Task: estimate the DFT-r2SCAN result for SrZrN₂ (R3̄m).
Answer: magnetization M 0.0 Bohr magnetons per atom

Q: What does effective-mass theory with HSE06 parameters and dopant level, in ionisation statistics give for GaP (dopant: Zn, doping level: 1×10¹⁴/cm³, strain: +0.6%)?
A: The freeze-out temperature is 69.6 K.

Q: What does r2SCAN+rVV10 give for BaSrPt₂ (Pmmn)?
A: The ΔE_f is -0.8 eV atom⁻¹.

Q: What does NEVPT2 give for orthorhombic InVO₄?
A: The Cr³⁺ ⁴T2 band energy is 1.81 eV and the position of the Cr³⁺ ⁴T_1(⁴F) absorption band is 2.84 eV.

Task: estimate the DFT-r2SCAN result for LiF (Fm3̄m).
Answer: computed bandgap 10.3 eV
In the lab, it shows a band gap of 14.0 eV.

Task: estimate the DFT-r2SCAN result for ScGeSbO₆ (P3̄1c).
Answer: ΔE_f -2.3 eV atom⁻¹

Q: What does r2SCAN+rVV10 give for NiHfF8 (C2/m)?
A: The ΔE_f is -2.7 eV atom⁻¹.

Task: estimate the DFT-PBE result for rock-salt LaTe (Fm3̄m).
Answer: magnetization M 0.0 Bohr magnetons per atom